Simulation summary

Mn2CeSi2C in #123, element: C / r2SCAN / average C 1s screening shift -1.60 eV